First-principles data

At the r2SCAN+rVV10 level, Se38Sb37Ge25 glass (remark: a learned potential made the glass) shows a density of 5.347 g/cm³, a Young's modulus of 30.9 GPa, a mean coordination of 2.97, a mean bond length of 2.635 Å and a formation energy of -0.0548 eV/atom.
At the r2SCAN+rVV10 level, Ta2O5-SiO2 glass (molar ratio 58.7:41.3) (remark: a learned potential made the glass) shows a density of 5.867 g/cm³, a Young's modulus of 73.1 GPa, a mean coordination of the cations of 5.01, a mean bond length of 1.872 Å and a formation energy of -2.98 eV/atom.
According to r2SCAN with HSE06's shift, SiO2-TiO2-Nb2O5 glass (molar ratio 50.6:34.5:14.9) (remark: a learned potential made the glass) has a calculated Tauc gap of 4.45 eV and a refractive index at 633 nm of 1.882.
According to r²SCAN, amorphous Si14S44Se42 (remark: a learned potential made the glass) has a static dielectric constant of 5.83.
At the r²SCAN level, Se55S19Ge15As11 glass (remark: a learned potential made the glass) shows a static dielectric constant of 7.52.
According to r2SCAN+rVV10, Al2O3-HfO2-SiO2 glass (molar ratio 70.9:17.1:12) (remark: a learned potential made the glass) has a density of 3.933 g/cm³, a Young's modulus of 150 GPa, a mean coordination of the cations of 4.75, a mean bond length of 1.843 Å and a formation energy of -3.25 eV/atom.
According to HSE, amorphous As24Ge11.5Sb10Te42S12.5 (remark: a learned potential made the glass) has a calculated gap without tail states of 1.53 eV.
At the r2SCAN+rVV10 level, Se44Ge26As17Sb13 glass (remark: a learned potential made the glass) shows a density of 4.799 g/cm³, a Young's modulus of 24.6 GPa, a mean coordination of 2.84, a mean bond length of 2.498 Å and a formation energy of -0.0957 eV/atom.